DFT results

slab model of the tetragonal Hf$_{0.5}$Zr$_{0.5}$O$_2$ (112) surface (P42/nmc, free-standing, 8 cation layers), hkl relative to a 3.6 Å × 3.6 Å × 5.2 Å cell, alternating Hf and Zr cation planes, each surface covered with 1 HCl per 37 Å² cell; r2SCAN+rVV10 (remark: not checked against measurements); bulk energy of the parent phase with respect to monoclinic P21/c bulk 94.9 meV per cation
slab model of the tetragonal HfO$_2$ (101) surface (P42/nmc, free-standing, 8 cation layers), indexing cell 3.6 Å × 3.6 Å × 5.2 Å, H$_2$O uptake of 4 per 45 Å² per side; LDA on r2SCAN+rVV10 geometries (remark: not checked against measurements); bulk energy of the parent phase with respect to monoclinic P21/c bulk 114.6 meV per cation